Q: What does LAK on r2SCAN geometries give for an O atom (neighbours Ga at 1.88 Å (which has 5 O), In at 2.09 Å (4 O), In at 2.11 Å (6 O); 3.06 Å from the defect) at an O vacancy (charge +1; the missing O was bonded to 3 In and 1 Zn; nearest metals In at 2.2 Å, In at 2.3 Å, Zn at 2.6 Å, In at 2.6 Å and Ga at 3.3 Å) in amorphous In-Ga-Zn-O (In:Ga:Zn = 4:1:1) (remark: not checked against measurements; a learned potential made the glass; it may ionize in a larger cell; this form is never the stable one in HSE06)?
A: The isotropic ¹⁷O hyperfine coupling is -52.3 MHz, the principal ¹⁷O hyperfine value (smallest in size) is -45.0 MHz, the principal ¹⁷O hyperfine value (middle in size) is -45.8 MHz and the principal ¹⁷O hyperfine value (largest in size) is -66.1 MHz.

Q: What does DD-PBE0 on HSE06 geometries give for the Mg-H pair ($\mathrm{Mg_{Hf}}$–$\mathrm{H_{i}}$) in baddeleyite-type HfO$_2$ (charge 0, spin 1/2, about C1 symmetry, nucleus: O with 1 Mg at 2.13 Å and 3 Hf at 2.14 to 2.22 Å, 2.6 Å from the atom with the most spin) (remark: this charge is never the stable one)?
A: The isotropic ¹⁷O hyperfine coupling a is -4.51 MHz, the axial ¹⁷O hyperfine coupling b (A∥ = a + 2b) is -5.11 MHz, the quadrupole coupling eQVzz/h of ¹⁷O is 0.78 MHz and the net spin on the atom (in its Voronoi cell) is 0.028 electrons.

Q: What does transition-state theory on optB88-vdW//r2SCAN+rVV10 give for the reaction Hf(NMe2)4 → C8H23HfN4* + H* (by C-H scission; Hf(NMe2)4 = tetrakis(dimethylamido)hafnium) at a full inhibitor layer of C6H6 (bound by C6H6 → C6H5* + ½ H2; 2.7 per nm²), less one molecule per cell, on W(110) (clean surface) (1.48 nm² cell, gas at 10 Pa) (remark: not checked against measurements; with estimated vibrations)?
A: The Arrhenius activation energy of the reaction from the adsorbed state (250 °C) is 0.48 eV, the log10 of the rate constant of the reaction from the adsorbed state in s⁻¹ (250 °C) is 8.5, the log10 of the reverse rate constant in s⁻¹ (250 °C) is 0.9 and the log10 of the reaction probability per collision (250 °C) is -4.0.

Q: What does LAK on r2SCAN geometries give for an In atom (bonded to 7 O; to 6 O without the defect; 2.54 Å from the defect) at interstitial H (charge -1; as H on metal; nearest metals In at 1.9 Å, In at 1.9 Å, In at 2.5 Å, In at 2.8 Å and Zn at 3.3 Å) in amorphous In-Ga-Zn-O (In:Ga:Zn = 5:1:3) (remark: such values missed their lab check, which had only other elements; a learned potential made the glass; usually not the lowest form at this charge; the sign means little, as η is near 1)?
A: The quadrupole coupling C_Q of ¹¹⁵In is 275 MHz.